Computed values

Compound	Symmetry	System	Theory	Remark	Formation energy [eV]
KLaGeSe4	P21	neutral Ge-on-Se antisite (site 1 of 4), 28-atom cell, from the pure elements	DFT (PBEsol)	-	3.02
hexagonal ZnPtBa	P6_3/mmc, #194	neutral V(Ba) (site 2 of 2), 36-atom cell, from the pure elements	HSE06 hybrid DFT	doubtful: it includes the strain energy of another functional's geometry	2.53
tetragonal AgIrCa2C	P4/mmm, #123	neutral V(C), 30-atom cell, from the pure elements	DFT (PBEsol)	-	0.89
trigonal InHgTlCl6	P312, #149	neutral In(i), 27-atom cell, from the pure elements	r2SCAN meta-GGA	-	0.12
HfFeB4	Cmmm	neutral Fe-on-B antisite (site 1 of 3), 24-atom cell, from the pure elements	HSE06 hybrid DFT	doubtful: it includes the strain energy of another functional's geometry	4.81
TiCo2Al3	P4/mmm	neutral Co vacancy, 24-atom cell, from the pure elements	HSE06 hybrid DFT	doubtful: it includes the strain energy of another functional's geometry	1.01
orthorhombic BiSc5Te4	Immm, #71	neutral V(Sc) (site 3 of 3), 30-atom cell, from the pure elements	HSE06 hybrid DFT	doubtful: it includes the strain energy of another functional's geometry	-0.48
W2TiMoTe8	P3m1	neutral W vacancy (site 2 of 2), 36-atom cell, from the pure elements	r2SCAN+rVV10	-	3.20
trigonal MoTa3Si2C6	P3m1, #156	neutral V(C) (site 2 of 6), 48-atom cell, from the pure elements	DFT (PBEsol)	-	0.64
orthorhombic Ga2Fe3Mn3	Pmmm, #47	neutral V(Fe) (site 2 of 3), 32-atom cell, from the pure elements	r2SCAN meta-GGA	doubtful	1.01
tetragonal CoIrScB2	I-4m2, #119	neutral Ir(Co), 25-atom cell, from the pure elements	MACE-MPA-0 (machine-learned potential)	-	0.11
trigonal IrNaRbF6	P312, #149	neutral H(i), 27-atom cell, from the pure elements	HSE06 hybrid DFT	doubtful: it includes the strain energy of another functional's geometry	0.10